First-principles data

Task: estimate the PBEsol + Landauer transport result for interstitial O at the asymmetric Σ51 (1 -4 0)/(-10 -2 7) GB (48.9°) in bcc Mo (site ranked 89 of 121 from the most stable by a learned potential, 0.81 solute atoms per nm²) (remark: the same calculation in r2SCAN missed its lab check on pure metals' clean boundaries).
Answer: added area-specific resistance vs. the undoped boundary 0.024 fΩ m², areal resistance 1.01 fΩ m², average electron reflection coefficient, incident from the (1 -4 0) grain 56.9 %, average electron reflection coefficient, incident from the (-10 -2 7) grain 54.7 % and Landauer conductance divided by cross-sectional area 0.5543 ×10¹⁵ S/m²

Task: estimate the PBEsol + Landauer transport result for P at the (221)[1-10] Σ9 STGB of fcc Cu (substituting for Cu, 1.3 solute atoms per nm²) (remark: the same calculation in r2SCAN missed its lab check on pure metals' clean boundaries; may not be converged).
Answer: added area-specific resistance vs. the undoped boundary 0.070 fΩ m², areal resistance 0.316 fΩ m², mean electron reflectance 26.5 % and Landauer conductance divided by cross-sectional area 0.8380 ×10¹⁵ S/m²